formula, space group, case, functional, remark, result
the reaction Rh(acac)(CO)2* → Rh(CH3C(O)CHC(CH2)O)(CO)2* + H* on Rh(111) precovered with 3.8 CO per nm², -, "1.57 nm² cell, acac: acetylacetonate", rev-vdW-DF2, -, C-H distance in the transition state (breaking bond) 1.45 Å; magnitude of the transition state's imaginary frequency (rigid slab) 752 cm-1; net Bader charge on the adsorbate in the transition state -0.14 e; zero-point correction to the forward barrier -0.14 eV
ordered Hf0.5Zr0.5O2, Pc, "Mg_Hf-W_Hf, polar orthorhombic phase, Hf and Zr in alternate (001) planes, charge +1, spin 1/2, about C1 symmetry, nucleus: Hf with 7 O at 2.02 to 2.28 Å, 2.28 Å from the atom with the most spin", HSE06 hybrid DFT, the isotropic part lacks core polarization, isotropic ¹⁷⁷Hf hyperfine coupling a -14.7 MHz; axial ¹⁷⁷Hf hyperfine coupling b (A∥ = a + 2b) -0.85 MHz
monoclinic zirconium dioxide, P21/c, "Ni_Zr defect, charge 0, spin 1, about C1 symmetry, nucleus: Zr with 7 O at 2.05 to 2.28 Å, 3.87 Å from the atom with the most spin", r2SCAN on HSE06 geometries, "hardly checked against measurements for such a metal; a lower, rearranged state exists; the isotropic part lacks core polarization; in a test radical the isotropic part was over 25% off the all-electron value", axial ⁹¹Zr hyperfine coupling b (A∥ = a + 2b) 0.19 MHz
WOF4* + Si(CH3)3* → WOF3* + SiF(CH3)3* on W(110), -, -, harmonic transition-state theory on optB88-vdW//rev-vdW-DF2, "the same calculation in rev-vdW-DF2 missed its lab check on barriers; the path may rise further; only an estimate, as no saddle converged; further bonds break past the saddle", "log10 of the backward rate constant in s⁻¹ (300 °C, per site at unit coverages) -2.6"
amorphous In-Ga-Zn oxide (In:Ga:Zn = 3:2:1), -, "In atom (bonded to 4 O; to 6 O without the defect; 3.55 Å from the defect) at an O vacancy (charge +2; the missing O was bonded to 1 In and 2 Ga; nearest metals Ga at 1.9 Å, Ga at 2.1 Å, In at 2.1 Å, In at 3.3 Å and Ga at 3.5 Å)", r2SCAN meta-GGA, "not checked against measurements; a learned potential made the glass; includes a lasting rearrangement of the glass; without the cell's charged background, about 0.2 eV higher per unit of positive charge; with the core hole its sign may differ", initial-state In 1s binding-energy shift (relative to its element's mean in the defect-free film) 0.68 eV; initial-state In 1s binding-energy shift (relative to the same atom without the defect) 0.56 eV
O dangling bond (back-bonded to two Hf atoms) with added H near the amorphous HfO2/monolayer WS2 interface, -, "in the amorphous HfO2, 1.2 Å away from interface 1", HISS, one site in one model; a lower structure may be missing; not checked against measurements, binding energy (positive if bound) relative to a free H atom (charge 0 before and after) 5.32 eV; binding energy (positive if bound) relative to a free H atom (Fermi level at the VBM of monolayer WS2) 5.04 eV; binding energy (positive if bound) relative to a free H atom (Fermi level at mid-gap of monolayer WS2) 3.97 eV; binding energy (positive if bound) relative to a free H atom (Fermi level at the CBM of monolayer WS2) 2.89 eV
interstitial H near the interface of Si3N4 on the polar faces of Al0.25Ga0.75N, -, "0.1 Å into the amorphous Si3N4 from interface 2, the N face, (000-1), of Al0.25Ga0.75N against Si3N4, bonded to 1 N at charge +1, bonded to 1 Si at charge -1", HSE06 hybrid DFT, one site in one model; this method missed its lab check; includes rebonding, mass-weighted displacement ΔQ between the charge states (+1/-1) 6.1 amu^½ Å
P21/c monoclinic phase of Hf0.5Zr0.5O2 with Be dopants at 3.12% of cation sites and charge-neutralizing O vacancies at 1.56% of sites, -, "on a (001) polar-phase template at +2% epitaxial strain, in its own energetically favored orientation, one Zr16Hf15BeO63 quasirandom configuration", r2SCAN meta-GGA, not checked against measurements, energy relative to the polar Pca21 film -86.0 meV per formula unit